formula	space group	system	functional	result
Mg2Cu3Si-type Mn2Co3Ge	-	ε_biax = -0.5% in the (11-20) plane	DFT-PBEsol	total magnetic moment per atom 1.63 μB/atom
tetragonal MoPd2Cu intermetallic	#139	-	DFT-r2SCAN	a 3.796 Å; unit-cell parameter c 7.840 Å; crystal density 10.94 g/cm^3; mean distance to the closest neighbouring atom 2.684 Å